Calculated properties

formula  symmetry  system  method  remark  stored energy E_stored of the displacement damage after structural relaxation [eV]
GaSb  #216  Ga recoil, 7.57 eV PKA bonded to 4 Sb, 144-atom supercell, 0 K, recoil along [-1 1 0.2], 43° from the direction to a bonded neighbor, impact parameter 0.6 Å relative to the Ga atom 4.3 Å ahead, single trajectory  DFT (r2SCAN)  not checked against measurements  4.07